{"compound": "InAl3As4", "space_group": "P-43m", "system": "Rh on In's site, an ordered alloy, in the growth that favours it most, with chemical potentials relative to the elements of -1.3 eV for Rh and -0.56 eV for In", "method": "r2SCAN with HSE06 band edges", "remark": "not checked against measurements", "formation energy E_f of the defect with charge +2 for a Fermi level at the top of the valence band [eV]": 1.89, "formation energy E_f of the defect with charge +1 for a Fermi level at the top of the valence band [eV]": 2.09, "formation energy E_f of the defect with charge 0 for a Fermi level at the top of the valence band [eV]": 2.82, "formation energy E_f of the defect with charge -1 for a Fermi level at the top of the valence band [eV]": 3.86, "formation energy E_f of the defect with charge -2 for a Fermi level at the top of the valence band [eV]": 5.96, "ΔHf (EF = E_VBM + Eg/2) [eV]": 2.78}
{"compound": "ordered In0.125Al0.875N", "space_group": "Cm", "system": "Be-for-Al substitution, ordered alloy, Wyckoff position 4b coordinated by 4 N atoms at 1.89 Å on average, using elemental reservoirs", "method": "DFT-HSE06", "remark": "not checked against measurements", "formation energy E_f of the defect with charge +1 for a Fermi level at the top of the valence band [eV]": 3.31}
{"compound": "InAl3P4", "space_group": "P-43m", "system": "Ca on Al's site, an ordered alloy, in the growth that favours it most, with chemical potentials relative to the elements of -2.4 eV for Ca and -1.25 eV for Al", "method": "r2SCAN with HSE06 band edges + a polaron self-interaction correction", "remark": "not converged with the cell's size; not checked against measurements", "formation energy E_f of the defect with charge 0 for a Fermi level at the top of the valence band [eV]": 2.51}
{"compound": "ordered Hf0.5Zr0.5O2", "space_group": "P-1", "system": "Pd-for-Zr substitution, ordered alloy, chemical potentials referenced to the elemental phases", "method": "DFT-HSE06", "remark": "a hybrid suits this metal reservoir poorly; not checked against measurements", "formation energy E_f of the defect with charge -4 for a Fermi level at the top of the valence band [eV]": 25.20}